Simulation summary

When Zn2SiGeP4 (I-4) is calculated with PBE0 (remark: doubtful: it includes the strain energy of another functional's geometry), the E_mix (ref. ZnGeP₂ and ZnSiP₂, both I4̄2d) is 0.097 meV/atom.